{"compound": "CrSbSe", "space_group": "P2_13, no. 198", "system": "(001) surface plane, 6.3 Å thick film", "method": "PBEsol", "largest spin moment on one atom [μB]": 2.930}